DFT results

FeCoPt2 (Cm) | SevenNet-l3i5 (machine-learned potential) | enthalpy of formation: -0.18 eV/atom
TmZnSn2 (P4/nmm) | SevenNet-0 (machine-learned potential) | enthalpy of formation: -0.43 eV/atom
La3Pt2NiIn3 (P-62m) | r²SCAN | enthalpy of formation: -0.93 eV/atom
Pt3Ni2Au (P4/mmm) | MACE-MPA-0 (machine-learned potential) | enthalpy of formation: -0.04 eV/atom
YCuO3 (Pbcm) | MACE-MPA-0 (machine-learned potential) | enthalpy of formation: -2.20 eV/atom
MoWSi6C8 (Amm2) | MACE-MPA-0 (machine-learned potential) | enthalpy of formation: 0.11 eV/atom
KMnSb (P4/nmm) | SCAN+rVV10 (remark: not the ground state; doubtful: it includes the strain energy of another functional's geometry) | enthalpy of formation: -0.35 eV/atom
ytterbium oxybromide (P4/nmm), nanosheet, thickness 1 layer | r²SCAN+D3(BJ) (remark: doubtful) | enthalpy of formation: -2.76 eV/atom
La2BiSbO8 (C2) | HSE06 | enthalpy of formation: -2.23 eV/atom
Ti5Pd2NiSi8 (Pm) | LDA (remark: doubtful: it includes the strain energy of another functional's geometry) | enthalpy of formation: -0.60 eV/atom
MgLa2SnO6 (R-3) | HSE06 | enthalpy of formation: -2.94 eV/atom
Ni3Ge (Pmmn) | HSE06 (remark: doubtful: it includes the strain energy of another functional's geometry) | enthalpy of formation: -0.22 eV/atom; vs experiment: Ni3Ge (Pm-3m): formation enthalpy -117 kJ/mol
platinum ditelluride (Pnma) | PBEsol | enthalpy of formation: -0.36 eV/atom; vs experiment: PtTe2 (P-3m1): formation enthalpy -14 kcal/mol (298 K)
SrLa4Ag5 (P4/mmm) | AM05 (remark: doubtful: it includes the strain energy of another functional's geometry) | enthalpy of formation: -0.20 eV/atom
Ag5Cu4 (Fmmm) | optPBE-vdW (remark: doubtful: it includes the strain energy of another functional's geometry) | enthalpy of formation: 0.05 eV/atom
Zn8Se3Te5 (Cm) | PBEsol | enthalpy of formation: -0.47 eV/atom
Y4SnSiS2 (I-4m2) | vdW-DF | enthalpy of formation: -1.49 eV/atom
2H-zinc selenide | vdW-DF2 | enthalpy of formation: -0.75 eV/atom; vs experiment: ZnSe (F-43m): formation enthalpy -163 kJ/mol (298 K)
Sn2HfSiO6 (R3), nanosheet, thickness 1 layer | LDA (remark: doubtful: it includes the strain energy of another functional's geometry) | enthalpy of formation: -2.63 eV/atom
LaScRu2O6 (R3) | LDA (remark: doubtful: it includes the strain energy of another functional's geometry) | enthalpy of formation: -2.39 eV/atom
PtPdTe4 (C2/m) | MACE-MPA-0 (machine-learned potential) | enthalpy of formation: -0.41 eV/atom
TaSi6C7 (R3m) | PBEsol+SOC (remark: doubtful: it includes the strain energy of another functional's geometry) | enthalpy of formation: -0.15 eV/atom
Sc2FeC2 (C2/m) | r²SCAN | enthalpy of formation: -0.48 eV/atom
RhInBi (F-43m) | MACE-MPA-0 (machine-learned potential) | enthalpy of formation: -0.25 eV/atom